DFT results

r2SCAN gives YFe3RhAs12 in R-3 a modulus of elasticity in shear of 96 GPa and a modulus of elasticity in tension of 232 GPa.
r2SCAN gives CsZr4O4(AsO4)3 in P-42m a modulus of elasticity in shear of 17 GPa and a modulus of elasticity in tension of 44 GPa.
r2SCAN predicts that InSb2 in P-3m1 has a modulus of elasticity in shear of 20 GPa and a modulus of elasticity in tension of 53 GPa.
r2SCAN+rVV10 gives (B3P4H16)(BF4) in P1 a modulus of elasticity in shear of 6 GPa and a modulus of elasticity in tension of 14 GPa.
r2SCAN+rVV10 predicts that Mo2CS2 in R-3m has a modulus of elasticity in shear of 57 GPa and a modulus of elasticity in tension of 141 GPa.
r2SCAN gives ScTi3C3 in Pm-3m a modulus of elasticity in shear of 134 GPa and a modulus of elasticity in tension of 328 GPa.
r2SCAN+U gives V2WO6 in P42/mnm a modulus of elasticity in shear of 100 GPa and a modulus of elasticity in tension of 261 GPa.
r2SCAN gives Rb6GaP2 in Ibam a modulus of elasticity in shear of 3 GPa and a modulus of elasticity in tension of 9 GPa.
r2SCAN predicts that SrHg3Ti4O12 in R3 has a modulus of elasticity in shear of 67 GPa and a modulus of elasticity in tension of 176 GPa.
r2SCAN+U predicts that YWO4 in Cmmm has a modulus of elasticity in shear of 82 GPa and a modulus of elasticity in tension of 216 GPa.
r2SCAN predicts that Tl4O3 in P21/m has a modulus of elasticity in shear of 11 GPa and a modulus of elasticity in tension of 27 GPa.
r2SCAN predicts that CaScTe2 in R-3m has a modulus of elasticity in shear of 33 GPa and a modulus of elasticity in tension of 81 GPa.
r2SCAN gives AuCu3-type YbSn3 a modulus of elasticity in shear of 27 GPa and a modulus of elasticity in tension of 70 GPa.
r2SCAN+rVV10 gives Ge5Te4I in R-3m a modulus of elasticity in shear of 15 GPa and a modulus of elasticity in tension of 41 GPa.
r2SCAN gives Be4S5 in C2/c a modulus of elasticity in shear of 55 GPa and a modulus of elasticity in tension of 136 GPa.
r2SCAN predicts that Ba4SrSn5O15 in P4/mmm has a modulus of elasticity in shear of 102 GPa and a modulus of elasticity in tension of 253 GPa.
r2SCAN+U predicts that Ta2V4O9 in P321 has a modulus of elasticity in shear of 75 GPa and a modulus of elasticity in tension of 197 GPa.
r2SCAN gives LuB4 in P4/mbm a modulus of elasticity in shear of 133 GPa and a modulus of elasticity in tension of 322 GPa.
r2SCAN+U gives orthorhombic LaFeO3 a modulus of elasticity in shear of 85 GPa and a modulus of elasticity in tension of 219 GPa. In experiments on it, the Young's modulus is 213 GPa (ceramic).
r2SCAN predicts that Ca2TaNbO4F2 in Pma2 has a modulus of elasticity in shear of 73 GPa and a modulus of elasticity in tension of 187 GPa.
r2SCAN+rVV10 predicts that MgZnSe2 in Pmc21 has a modulus of elasticity in shear of 21 GPa and a modulus of elasticity in tension of 57 GPa.
r2SCAN+rVV10 predicts that PbPo in P63/mmc has a modulus of elasticity in shear of 16 GPa and a modulus of elasticity in tension of 43 GPa.
r2SCAN gives MgTiO3 in R-3c a modulus of elasticity in shear of 103 GPa and a modulus of elasticity in tension of 265 GPa.
r2SCAN+rVV10 gives Hg3ZnS4 in Pmn21 a modulus of elasticity in shear of 17 GPa and a modulus of elasticity in tension of 48 GPa.